Task: estimate the LC-ωPBE-D3(BJ)/SMD//B3LYP-D4 result for the aqueous cleavage of the Si-N bond of Si(OH)2-NH in the ring Si(OH)2NH(SiH2NH)2 (a cluster model of silicon nitride) by F⁻ (3 extra explicit H2O, [etchant] = 1 M, associative pathway) (remark: this method missed its lab check; ωB97M-V's Si-N barriers are far below those from measured etch rates).
Answer: Gibbs energy barrier at 25 °C (largest rise from the reactants or any minimum reached first) 72.5 kJ/mol and log10 of the Eyring rate per bond in s⁻¹ (25 °C, 1 mol/L of etchant) 0.1

Q: What does LAK on r²SCAN geometries give for Hf-doped SnO2 (P42/mnm, 3.12% of Sn sites substituted, 8.6×10²⁰ cm⁻³) (periodic dopants in the neutral charge state, lattice vectors of the r2SCAN-relaxed undoped host, spin-orbit effects omitted) (remark: not checked against measurements)?
A: The band velocity relative to the undoped band's (corrected for the array's band folding, conduction band, at the level that one electron per dopant would reach) is 0.98, the spectral weight kept by the unfolded band (conduction band, at the level that one electron per dopant would reach) is 97 %, the share of the band on Hf (conduction band, at the level that one electron per dopant would reach) is 0.4 % and the share of the band on the replaced atom before doping (conduction band, at the level that one electron per dopant would reach) is 1.8 %.

Q: What does PBEsol ΔSCF on r²SCAN+rVV10 geometries give for a surface O atom (bonded to 2 Hf; accepting an H bond from N; 1.4 Å below the adsorbate-free surface's top heavy atom) beside reacted Hf(NMe2)4 (turned into C8H25HfN4 (with H from the slab, on Hf and O)) on amorphous HfO2 bearing 6.7 OH groups per square nanometer (adsorbed at an areal density of 0.84/nm²) (remark: its lab check passed, but had no case like this; one small patch, and a learned potential made the glass; other products may be lower)?
A: The core-level O 1s binding energy (from the vacuum level of the adsorbate-free surface, calibrated to one measured line) is 534.37 eV and the core-level O 1s binding-energy shift (relative to the substrate's own line) is -0.14 eV.

Task: estimate the HSE06 on r²SCAN+rVV10 geometries result for Al0.83Sc0.17N:In (4.17 cat%), layered hexagonal structure with the layers fixed flat (fully relaxed, single Al38Sc8In2N48 SQS) (remark: not checked against measurements).
Answer: highest filled level relative to the wurtzite phase's (aligned at the anions) 1.25 eV and lowest empty level relative to the wurtzite phase's (aligned at the anions) -0.11 eV